According to WC, Sr₄Sb₂O (I4mm, no. 107) has a calculated smallest direct gap of 1.061 eV.

At the r2SCAN+rVV10 level, Ba₂SnI₆ (C2/m, no. 12) shows a formation energy of -1.79 eV per atom.

According to DFT-LDA, ordered NbAs₀.₂₅P₀.₇₅ (Pmm2, no. 25) ((001) biaxial strain, ε = -1.5%) has a density of states within about 0.2 eV of the Fermi level of 0.179 states/eV per atom.

According to GGA-PBEsol, beta-MoB (Cmcm) (+3.6% biaxial strain in the (100) plane) (remark: without LO-TO splitting) has a highest zone-center phonon of 620 cm⁻¹.